Cs4Rb3AgCl8 in C2/m; r2SCAN with spin–orbit coupling; magnitude of the valence-band spin splitting: 0.00 meV; linear spin-splitting coefficient for holes: 0.00 eV Å; magnitude of the conduction-band spin splitting: 0.00 meV; conduction-band spin-splitting constant α: 0.00 eV Å
rhombohedral Fe3In2S2 in #166; r2SCAN with spin–orbit coupling; spin part of the magnetisation: 0.70 T
monoclinic Mg3Ag4Al2 in #12; DFT (r2SCAN); Ag–Al nearest-neighbor distance: 2.62 Å; Mg–Ag nearest-neighbor distance: 2.81 Å
triclinic C14H18N2Ni2O14 in #2; hybrid DFT (HSE06); highest Ni on-site moment magnitude within atom-centered spheres: 1.71 Bohr magnetons
orthorhombic Pd3In2Sb in #63; DFT (r2SCAN); Pd–Sb nearest-neighbor distance: 2.67 Å; Pd–In nearest-neighbor distance: 2.75 Å
tetragonal Mg6CuZn in #139; DFT (r2SCAN); Mg–Cu nearest-neighbor distance: 2.76 Å; Mg–Zn nearest-neighbor distance: 2.76 Å; nearest-neighbour spacing d(Mg–Mg): 3.15 Å
CaRhN in P4/mmm; DFT (r2SCAN); ε_2 at 3 eV excluding the intraband (Drude) term: 4.2; ε_2 at 5 eV excluding the intraband (Drude) term: 2.9
cubic NbNi4Ru in #216; DFT (r2SCAN); Bader partial charge averaged over Nb sites: 1.39 e; Bader partial charge averaged over Ni sites: -0.25 e; Bader partial charge averaged over Ru sites: -0.38 e